Calculated properties

compound & space group & system & functional & remark & relative energy vs. the Pm-3m polymorph [meV atom⁻¹] \\
\hline
β-tin elemental silicon & No. 141 & - & GGA-PBEsol & doubtful & -63.50 \\
PbZrO3 & P4mm & - & GGA-PBEsol & - & -46.45 \\
yttrium monoaluminate & No. 167 & - & PW91 & doubtful: it includes the strain energy of another functional's geometry & -103.8 \\
lead(II) titanate & No. 127 & - & LDA+U & - & 0.00 \\
Sb & R-3m & started as P21/m & DFT-LDA & doubtful: it includes the strain energy of another functional's geometry & 9.68 \\
cubic lead hafnium oxide & No. 221 & Pmmm prior to relaxation & GGA-PBEsol & doubtful: it includes the strain energy of another functional's geometry & 0.01 \\
elemental bismuth & No. 194 & - & DFT-LDA & doubtful & 69.38 \\
BaTiO3 & Amm2 & - & SevenNet-0 (machine-learned potential) & - & -13.27 \\
Sn & Imma & - & GGA-PBE & doubtful & -52.75 \\